Calculated properties

When the 4H polytype of SiC containing 10^20.7 Al dopant atoms/cm³ after growth at 2200 °C with anion share 1 is calculated with VASP (PBEsol), the decimal logarithm of the hole number density per cubic centimetre is 20.70, the acceptor ionization energy is 0.160 eV and the supersaturation (μ − μ_sat) is -0.00406 eV.